Calculated properties

We ran DFT (LDA) on the (001) surface of FeKSe2 (C2/c, No. 15) (7.8-Å-thick slab) (remark: not the ground state) and found that its DOS within ~0.2 eV of E_F is 0.822 states/eV per atom, its electron spin polarization in an energy window around E_F is -53.63 % and its largest local magnetic moment (spin contribution) is 2.162 μB.
When the (100) surface of orthorhombic NiGe (Pnma) (10.8 Å film) is calculated with revPBE, the DOS within ~0.2 eV of E_F is 0.459 states/eV per atom.
We ran DFT-PBE on CsCl-type CoTi and found that its DOS within ~0.2 eV of E_F is 0.904 states/eV per atom, its average electron speed at the Fermi level is 3.395 10⁵ m/s, its electron spin polarization in an energy window around E_F is 41.93 % and its largest local magnetic moment (spin contribution) is 0.948 μB.
When the (100) surface of Mo5W (C2/m, No. 12) (7.7-Å-thick slab) is calculated with DFT-PBEsol, the DOS within ~0.2 eV of E_F is 0.980 states/eV per atom.
We ran DFT (r2SCAN) on titanium digermanide (Immm, No. 71) and found that its DOS within ~0.2 eV of E_F is 0.503 states/eV per atom and its average electron speed at the Fermi level is 6.168 10⁵ m/s.
When the (001) surface of orthorhombic platinum monosilicide (Pnma, No. 62) (5.9-Å-thick slab) is calculated with rev-vdW-DF2, the DOS within ~0.2 eV of E_F is 0.532 states/eV per atom.
When the (001) surface of AgAu6 (C2/m, No. 12) (6.4-Å-thick slab) is calculated with DFT-PBEsol (remark: doubtful: the k-mesh, or the interpolation on it, may be too coarse), the DOS within ~0.2 eV of E_F is 0.310 states/eV per atom.
When Ni2GeSi (P2_1/m, No. 11) is calculated with PW91, the DOS within ~0.2 eV of E_F is 0.279 states/eV per atom.
When α-stannous oxide is calculated with PBE+D3(BJ) (remark: doubtful), the DOS within ~0.2 eV of E_F is 0.035 states/eV per atom.
We ran DFT-PBEsol on the (11-20) surface of praseodymium oxyselenide (P-3m1, No. 164) (3.9-Å-thick slab) and found that its DOS within ~0.2 eV of E_F is 2.490 states/eV per atom, its electron spin polarization in an energy window around E_F is 100 % and its largest local magnetic moment (spin contribution) is 1.813 μB.
We ran DFT-PBE on the (001) surface of PdAu4 (C2/m) (18.0 Å film) and found that its DOS within ~0.2 eV of E_F is 0.343 states/eV per atom.
We ran DFT-PBE on the (110) surface of Hf2CN (P4/mmm, No. 123) (4.6-Å-thick slab) and found that its DOS within ~0.2 eV of E_F is 0.336 states/eV per atom.